First-principles data

Formula	Symmetry	Case	Method	Average outward relaxation of the first-neighbor shell around the defect [Å]	Maximum host-atom displacement [Å]
Sb2SeTe2	P1, no. 1	neutral missing Se atom (6-fold site), periodic cell with 30 atoms	PBE+D3(BJ)	-0.085	0.390